[HSE06] triclinic InPS2Se2 in P1 (remark: without LO-TO splitting): maximum zone-center phonon frequency (no LO-TO splitting) = 544 cm⁻¹
[HISS] hexagonal TaCoRu in P63/mmc (remark: without LO-TO splitting): maximum zone-center phonon frequency (no LO-TO splitting) = 298 cm⁻¹
[PET-OMAD-S (machine-learned potential)] rorisite (CaFCl), -1.2% biaxial strain in the (001) plane (remark: without LO-TO splitting): maximum zone-center phonon frequency (no LO-TO splitting) = 343 cm⁻¹
[MEAM (force field)] cubic MnNi15 in Pm-3m (remark: without LO-TO splitting): maximum zone-center phonon frequency (no LO-TO splitting) = 317 cm⁻¹